{"compound": "Sc2Cr4Al3C3", "space_group": "C2/c", "method": "DFT-r2SCAN", "average Bader charge of Sc [e]": 1.61, "average Bader charge of Cr [e]": 0.68, "average Bader charge of Al [e]": -0.31, "average Bader charge of C [e]": -1.67}